DFT results

sp²-hybridized amorphous BN, reaction B-N + NH3 → B-NH2 + H-N of one molecule with one B-N bond, at one 1.46 Å bond picked as typical, with the attacked B bonded to 3 N, and the leaving N to 3 B at angles of 106° and 128° to the bond, in the product by r²SCAN+rVV10 (remark: the glass is a bond-switching model; other bonds change too) → q_Bader(attacked B) 2.26 e, leaving N Bader charge -1.91 e, AIM charge on the nitrogen atom from the reactant molecule -1.55 e, Bader charge of the transferred hydrogen 0.40 e
borophosphosilicate glass with three B and two P to 14 Si (modelled as Si28B6P4O75), reaction B-O + H2O → B-OH + H-O of one molecule with one B-O bond, at one 1.35 Å bond picked as typical, with the attacked B bonded to 3 O, and the leaving O to 1 B and 1 Si at an angle of 142° to the bond, with the molecule beside it, before it reacts by r²SCAN+rVV10 (remark: the glass is a bond-switching model) → q_Bader(attacked B) 2.44 e, leaving O Bader charge -1.62 e, AIM charge on the oxygen atom from the reactant molecule -1.26 e, Bader charge of the transferred hydrogen 0.64 e
amorphous SiBCN network in which 8% of the atoms are hydrogen (simulation cell Si₂₈B₂₄N₅₄C₈H₁₀), reaction B-C + HF → B-F + H-C of one molecule with one B-C bond, at one 1.57 Å bond picked as typical, with the attacked B bonded to 2 N and 1 C, and the leaving C to 2 B and 2 Si at angles of 108°, 113° and 114° to the bond, in the product by r²SCAN+rVV10 (remark: the glass is a bond-switching model; the molecule splits at another bond first) → q_Bader(attacked B) 2.34 e, leaving C Bader charge -2.11 e, AIM charge on the fluorine atom from the reactant molecule -0.87 e, Bader charge of the transferred hydrogen -0.02 e